DFT results

Within DFT-HSE06, Cd3BeS2Te2 [Pm, #6] (+0.75% biaxial strain in the (001) plane) is found to have a conduction-band effective mass of 0.17 mₑ. CaCu2In [R-3m, #166] was studied in DFT-PBEsol, where its C13 equals 21.15 GPa, its C33 equals 44.73 GPa, its C44 equals 19.53 GPa, its Poisson's ratio (Voigt–Reuss–Hill average) equals 0.271, its polycrystalline longitudinal sound velocity equals 3.863 km s⁻¹ and its transverse elastic wave velocity in the polycrystal equals 2.164 km s⁻¹.